## a free-standing (010) film of 6 cation layers cut from monoclinic (P21/c) HfO2, at -1.5% biaxial strain, bare
LDA on r2SCAN+rVV10 geometries results
remark: not checked against measurements
surface energy γ (mean of both faces, relative to the equally strained crystal): 1.70 J m-2
energy above the unstrained bulk P21/c phase: 451.8 meV per cation
E_bulk(parent crystal, same strain) − E_bulk(monoclinic P21/c, unstrained): -0.3 meV per cation
magnitude of the vacuum-level step across the film: 0.00 eV